First-principles data

Formula	Space group	Functional	Remark	Top optical phonon [cm⁻¹]
Ti3Fe2Zn	P4/mmm	HSEsol	without LO-TO splitting	380